Calculated properties

Q: What does DFT (PBEsol) give for YCo2Ge2 in No. 139 (+3% biaxial strain parallel to (001)) (remark: without LO-TO splitting)?
A: The highest Γ-point phonon frequency is 288 cm^-1.

Q: What does DFT (PBEsol) give for PbSn4SeTe4 in No. 107 (+2% biaxial strain parallel to (100))?
A: The min. optical phonon freq. at Γ (imag. as negative) is -68.24 cm^-1.